DFT results

| Compound | Space group | System | Theory | Remark | Lowest stable charge [e] |
|---|---|---|---|---|---|
| zinc-blende ZnS | #216 | Sb-for-Zn substitution (SbZn) | hybrid DFT (HSE06) | a further charge may be stable | -1 |
| GaAl3P4 | #215 | Ca-for-Ga substitution (CaGa), an ordered alloy | DD-RSH-CAM | a lower state may be missing; a further charge may be stable; this method missed its lab check | -1 |
| Mg3CdTe4 | #215 | As-for-Mg substitution (AsMg), an ordered alloy | r²SCAN+rVV10 with HSE06 band edges | a charge may not be stable; a further charge may be stable | -2 |
| rhombohedral perovskite lanthanum aluminum oxide | - | Ni interstitial (Ni_{i}) | DD-RSH-CAM | a lower state may be missing; a further charge may be stable; this method missed its lab check | 0.00 |
| InAl3P4 | #215 | Co-for-Al substitution (CoAl), an ordered alloy | DD-RSH-CAM | this method missed its lab check | -1 |
| MgZn7Se8 | #216 | Pt-for-Mg substitution (PtMg), an ordered alloy | DD-RSH-CAM | a charge may not be stable | -2 |
| rhombohedral BaTiO3 | R3m | Zn on Ti's site | hybrid DFT (HSE06) | - | -2 |